First-principles data

Calculations on the (110) surface of Zr3P in P42/n with RPBE yield an adsorption energy of H by RPBE of -0.81 eV.
Calculations on Zr₂PtSi₂(201̄) surface in C2/m (slab: large) with RPBE yield an adsorption energy of H by RPBE of -0.676 eV.
Calculations on MgGa₂SiAs₄(102) surface in I4̄2m with RPBE yield an adsorption energy of H by RPBE of 0.03 eV, an adsorption energy of OH by RPBE of -0.52 eV and an adsorption energy of H less that of OH by RPBE of 0.55 eV.
With RPBE, we obtain for the (110) surface of Fe5Al4 in I4/mmm an adsorption energy of H by RPBE of 0.00 eV, an adsorption energy of S by RPBE of -1.62 eV and an adsorption energy of H less that of S by RPBE of 1.61 eV.
Calculations on FeCo₃Al₂(110) surface in P4/mmm with RPBE yield an adsorption energy of H by RPBE of -0.49 eV.
With RPBE, we obtain for zinc blende gallium antimonide(110) surface in F4̄3m (remark: relaxed again to a volume 9% larger than its try's) an adsorption energy of H by RPBE of 0.69 eV.
With RPBE, we obtain for the (112) surface of LuCu2Si2 in I4/mmm (slab: large) an adsorption energy of H by RPBE of -0.451 eV.
With RPBE, we obtain for PrNi₂Si₂(103) surface in I4/mmm an adsorption energy of H by RPBE of -0.32 eV, an adsorption energy of S by RPBE of -1.92 eV and an adsorption energy of H less that of S by RPBE of 1.59 eV.
With RPBE, we obtain for Fe₁₃Ge₂(010) surface in P1̄ an adsorption energy of H by RPBE of -0.50 eV, an adsorption energy of N by RPBE of -0.65 eV and an adsorption energy of H less that of N by RPBE of 0.147 eV.
With RPBE, we obtain for Pd₇In(114) surface in I4/mmm an adsorption energy of H by RPBE of -0.44 eV.
Calculations on Cu₃Au₂(121) surface in P4/m with RPBE yield an adsorption energy of H by RPBE of -0.03 eV, an adsorption energy of OH by RPBE of 0.26 eV and an adsorption energy of H less that of OH by RPBE of -0.30 eV.
With RPBE, we obtain for PuTa₂Ru₃(001) surface in P4/mmm an adsorption energy of H by RPBE of -0.57 eV, an adsorption energy of CO by RPBE of -1.738 eV and an adsorption energy of H less that of CO by RPBE of 1.17 eV.